{"compound": "thermal ALD of iridium on the Ir(111) surface with (methylcyclopentadienyl)(1,5-cyclooctadiene)iridium(I), CH₃CH₂I and H₂ dosed in that order", "system": "doses: 10 Pa for 2 s then 100 Pa for 10 s then 100 Pa for 10 s, with 5 s purges, cod: 1,5-cyclooctadiene", "method": "a mean-field microkinetic model on optB88-vdW//rev-vdW-DF2 (worse than guessing on published processes)", "remark": "this model missed its lab check; the model has no sink for the precursor's carbon, so any that stays limits growth; self-limited growth, with solid C favoured", "net Ir growth per cycle (400 °C) [atoms/nm²]": 0.45}